DFT results

Ni7Ge (space group Fm-3m) was studied in r²SCAN+rVV10, where its atomic volume equals 10.7 Å³/atom.